Calculated properties

When P42/nmc tetragonal ZrO2, In on 6.25% of cation sites, compensating O vacancies on 1.56% of O sites (σ = 0, single SQS configuration, Zr30In2O63) is calculated with LDA (remark: not checked against measurements), the one third of the trace of the optical dielectric tensor is 5.55.